Calculated properties

| Formula | Symmetry | Theory | Result |
|---|---|---|---|
| Cu2RuGa intermetallic | No. 123 | r2SCAN | unscreened plasma energy of free electrons 4.50 eV; least unscreened plasma energy over polarisations 4.12 eV; lowest plasmon 16.39 eV; plasmonic quality −ε1/ε2 at 633 nm 0.01; sunlight absorbed by an opaque piece 45 %; daylight through a 10 nm film 24 % |
| Pd2PtSn4 | R-3m | r2SCAN | electrons per atom (filled shells, Pd 4d) 9.3; band centre from the Fermi level (filled shells, Pd 4d) -3.72 eV; electrons per atom (filled shells, Pt 5d) 9.1; band centre from the Fermi level (filled shells, Pt 5d) -3.64 eV; electrons per atom (filled shells, Sn 5s) 1.5; band centre from the Fermi level (filled shells, Sn 5s) -7.44 eV |
| actinium silver oxide (Ac4AgO7) | No. 12 | r2SCAN | interband ε2 (0.5 eV) 0.00; interband ε2 (0.75 eV) 0.00; interband ε2 (1 eV) 0.00; interband ε2 (1.25 eV) 0.00; interband ε2 (1.5 eV) 0.10; interband ε2 (2 eV) 0.44 |
| CaNi3(P2O7)2 | No. 14 | r²SCAN+U | electron mass (along [101]) 39 m_e |
| CuFe5O8 | F-43m | HSE06 | calculated band gap 0.79 eV |
| diamminedichloroplatinum(II) | No. 2 | r²SCAN+rVV10 | elastic constant (C11) 54.6 GPa; elastic constant (C12) 10.2 GPa; elastic constant (C13) 7.5 GPa; elastic constant (C22) 39.0 GPa; elastic constant (C23) 9.2 GPa; elastic constant (C33) 38.0 GPa |
| YPSe3S | No. 2 | r²SCAN+rVV10 | electron mass (at 26° from [11−1]) 0.58 m_e; electron mass (at 27° from [1−1−1]) 0.84 m_e; electron mass (at 24° from [101]) 2.1 m_e |
| C18H12MnN2O4 | No. 2 | HSE06 | calculated least direct gap 2.62 eV |